First-principles data

hexagonal InGaO3, +1.12% [11-20]/[0001] shear strain
functional: HSE06
computed band gap: 3.28 eV
experiment: unstrained InGaO3 (β-Ga2O3 type, C2/m): band gap = 3.3 eV (approximate)

C20H14MnS10 in P-1, No. 2
functional: TASK
net moment: 0.11 μB per atom